Calculated properties

Calculations on monoclinic MnPtSbO6 (C2/c) with r2SCAN+U yield a Mn-projected mean phonon frequency of 237 1/cm, a Pt-projected mean phonon frequency of 203 1/cm, a Sb-projected mean phonon frequency of 230 1/cm and an O-projected mean phonon frequency of 478 1/cm.